Calculations on indium-doped wurtzite Al₀.₈₃Sc₀.₁₇N (12.5% of cation sites) (no applied stress, one SQS realization with cell contents Al₃₄Sc₈In₆N₄₈) with r²SCAN+rVV10 yield a mean in-plane Born effective charge of Al (plane normal to c) of 2.60 e, an average Born effective charge of Al along the c axis of 2.72 e, a mean in-plane Born effective charge of In (plane normal to c) of 2.64 e, an average Born effective charge of In along the c axis of 2.87 e, a mean in-plane Born effective charge of Sc (plane normal to c) of 3.00 e and an average Born effective charge of Sc along the c axis of 3.24 e.
With r²SCAN+rVV10, we obtain for scandium-doped wurtzite AlN (8.33% of cation sites) ((0001) film, ε_xx = ε_yy = +3%, single SQS cell (Al₄₄Sc₄N₄₈)) a mean in-plane Born effective charge of Al (plane normal to c) of 2.57 e, an average Born effective charge of Al along the c axis of 2.76 e, a mean in-plane Born effective charge of Sc (plane normal to c) of 2.90 e, an average Born effective charge of Sc along the c axis of 3.28 e, a mean in-plane Born effective charge of N (plane normal to c) of -2.59 e and an average Born effective charge of N along the c axis of -2.81 e.
With r²SCAN+rVV10, we obtain for wurtzite AlN with Mg on 8.33% of the cation sites and Ti on 8.33% of the cation sites (stress-free, one quasi-random Al40Mg4Ti4N48 cell) a mean in-plane Born effective charge of Al (plane normal to c) of 2.58 e, an average Born effective charge of Al along the c axis of 2.74 e, a mean in-plane Born effective charge of Mg (plane normal to c) of 1.82 e, an average Born effective charge of Mg along the c axis of 2.12 e, a mean in-plane Born effective charge of Ti (plane normal to c) of 3.40 e and an average Born effective charge of Ti along the c axis of 3.86 e.
With r²SCAN+rVV10, we obtain for wz-Al₀.₆₇Sc₀.₃₃N alloyed with As at an anion fraction of 2.08% (no applied stress, one SQS realization with cell contents Al₃₂Sc₁₆N₄₇As) a mean in-plane Born effective charge of Al (plane normal to c) of 2.65 e, an average Born effective charge of Al along the c axis of 2.74 e, a mean in-plane Born effective charge of Sc (plane normal to c) of 3.02 e, an average Born effective charge of Sc along the c axis of 3.36 e, a mean in-plane Born effective charge of N (plane normal to c) of -2.79 e and an average Born effective charge of N along the c axis of -2.95 e.
Calculations on Mg-Ti co-doped wurtzite AlN with 8.33% Mg and 8.33% Ti on the cation sites ((0001) film, ε_xx = ε_yy = -3%, single SQS cell (Al₄₀Mg₄Ti₄N₄₈)) with r²SCAN+rVV10 yield a mean in-plane Born effective charge of Al (plane normal to c) of 2.57 e, an average Born effective charge of Al along the c axis of 2.71 e, a mean in-plane Born effective charge of Mg (plane normal to c) of 1.82 e, an average Born effective charge of Mg along the c axis of 2.07 e, a mean in-plane Born effective charge of Ti (plane normal to c) of 3.44 e and an average Born effective charge of Ti along the c axis of 3.76 e.
With r²SCAN+rVV10, we obtain for wurtzite AlN with Mg on 8.33% of the cation sites and Zr on 8.33% of the cation sites ((0001) film at +2% biaxial strain, one quasi-random Al40Mg4Zr4N48 cell) a mean in-plane Born effective charge of Al (plane normal to c) of 2.57 e, an average Born effective charge of Al along the c axis of 2.76 e, a mean in-plane Born effective charge of Mg (plane normal to c) of 1.83 e, an average Born effective charge of Mg along the c axis of 2.10 e, a mean in-plane Born effective charge of Zr (plane normal to c) of 3.77 e and an average Born effective charge of Zr along the c axis of 4.30 e.
Calculations on Be-Ti co-doped wurtzite AlN with 8.33% Be and 8.33% Ti on the cation sites (no applied stress, one SQS realization with cell contents Al₄₀Be₄Ti₄N₄₈) with r²SCAN+rVV10 yield a mean in-plane Born effective charge of Al (plane normal to c) of 2.58 e, an average Born effective charge of Al along the c axis of 2.76 e, a mean in-plane Born effective charge of Be (plane normal to c) of 1.81 e, an average Born effective charge of Be along the c axis of 2.01 e, a mean in-plane Born effective charge of Ti (plane normal to c) of 3.40 e and an average Born effective charge of Ti along the c axis of 3.93 e.
Calculations on wurtzite Al0.75Sc0.25N with La on 8.33% of the cation sites ((0001) film at -1% biaxial strain, one quasi-random Al32Sc12La4N48 cell) with r²SCAN+rVV10 yield a mean in-plane Born effective charge of Al (plane normal to c) of 2.63 e, an average Born effective charge of Al along the c axis of 2.74 e, a mean in-plane Born effective charge of La (plane normal to c) of 3.82 e, an average Born effective charge of La along the c axis of 3.83 e, a mean in-plane Born effective charge of Sc (plane normal to c) of 3.09 e and an average Born effective charge of Sc along the c axis of 3.29 e.
With r²SCAN+rVV10, we obtain for monoclinic (P21/c) ZrO2 with Al on 6.25% of the cation sites and compensating vacancies on 1.56% of the O sites (clamped to the polar phase's (111) plane at +2% biaxial strain, in its own lowest orientation, one quasi-random Zr30Al2O63 cell) a mean Z* of Al of 3.41 e, a mean Z* of Zr of 5.27 e and a mean Z* of O of -2.62 e.
Calculations on wurtzite Al₀.₆₇Sc₀.₃₃N carrying Si on the cation sublattice at 2.08% site occupancy and C on the anion sublattice at 2.08% site occupancy (no applied stress, one SQS realization with cell contents Al₃₁Sc₁₆SiCN₄₇) with r²SCAN+rVV10 yield a mean in-plane Born effective charge of Al (plane normal to c) of 2.64 e, an average Born effective charge of Al along the c axis of 2.78 e, a mean in-plane Born effective charge of Sc (plane normal to c) of 2.99 e, an average Born effective charge of Sc along the c axis of 3.26 e, a mean in-plane Born effective charge of Si (plane normal to c) of 3.25 e and an average Born effective charge of Si along the c axis of 2.84 e.
With r²SCAN+rVV10, we obtain for HfO₂:Al (monoclinic P21/c, Al = 6.25% of cations, compensating V_O = 1.56% of O sites, adjacent cation planes ⊥ polar-phase b filled sequentially with Al) (relaxed lattice, Hf₃₀Al₂O₆₃ simulation cell) a mean Z* of Al of 3.40 e, a mean Z* of Hf of 5.07 e and a mean Z* of O of -2.52 e.
With r²SCAN+rVV10, we obtain for scandium-doped wurtzite AlN (41.7% of cation sites) ((0001) film, ε_xx = ε_yy = +1%, single SQS cell (Al₂₈Sc₂₀N₄₈)) a mean in-plane Born effective charge of Al (plane normal to c) of 2.67 e, an average Born effective charge of Al along the c axis of 2.84 e, a mean in-plane Born effective charge of Sc (plane normal to c) of 3.01 e, an average Born effective charge of Sc along the c axis of 3.27 e, a mean in-plane Born effective charge of N (plane normal to c) of -2.81 e and an average Born effective charge of N along the c axis of -3.02 e.
With r²SCAN+rVV10, we obtain for wurtzite AlN with Ca on 4.17% of the cation sites and Sn on 4.17% of the cation sites (stress-free, one quasi-random Al44Ca2Sn2N48 cell) a mean in-plane Born effective charge of Al (plane normal to c) of 2.54 e, an average Born effective charge of Al along the c axis of 2.69 e, a mean in-plane Born effective charge of Ca (plane normal to c) of 2.15 e, an average Born effective charge of Ca along the c axis of 2.20 e, a mean in-plane Born effective charge of Sn (plane normal to c) of 3.15 e and an average Born effective charge of Sn along the c axis of 3.48 e.